Formula; Symmetry; System; Method; Remark; Valence band maximum below the vacuum level [eV]
Sr2PdO3 (001); Immm; 6.4 Å thick film; DFT (PBEsol); -; 2.86
InGaSe2; P-3m1; 2D sheet, thickness 1 layer; PBE+D3(BJ); doubtful; 6.04